compound  space group  system  functional  remark  result
PbCdSTe  R3m  +1.5% biaxial strain in the (0001) plane  DFT-r2SCAN  -  energy relative to the unstrained cell 3.026 meV/atom; mean in-plane stress, positive in tension 1.254 GPa
TiAu2  I4/mmm  +0.75% biaxial strain in the (110) plane  MACE-MPA-0 (machine-learned potential)  -  energy relative to the unstrained cell 2.230 meV/atom; mean in-plane stress, positive in tension 2.720 GPa
SrCrO$_2$  P4/mmm  -1% isotropic strain within the (100) plane  SevenNet-l3i5 (machine-learned potential)  -  energy relative to the unstrained cell 1.773 meV/atom; mean in-plane stress, positive in tension -2.005 GPa
AlB2-type yttrium disilicide  -  +1.12% [1-100]/[11-20] shear strain  DFT (LDA)  doubtful: the k-mesh, or the interpolation on it, may be too coarse  energy relative to the unstrained cell -0.362 meV/atom; shear stress -0.422 GPa